* Sb(0001) on ScN(001) (rock salt structure): r2SCAN+rVV10 spacing 3.15 Å
* monolayer SnSe on Ti(10-11): r2SCAN+rVV10 (remark: the sheet didn't stay whole) spacing 1.567 Å
* Sb(0001) on a rock salt-type MgO(001) substrate: r2SCAN+rVV10 spacing 3.26 Å
* Sb(0001) on a rock salt-type LiCl(110) substrate: r2SCAN+rVV10 spacing 3.00 Å